1. Sc3Rh2In3 (P-62m): r2SCAN meta-GGA cell volume per atom 19.7 A^3/atom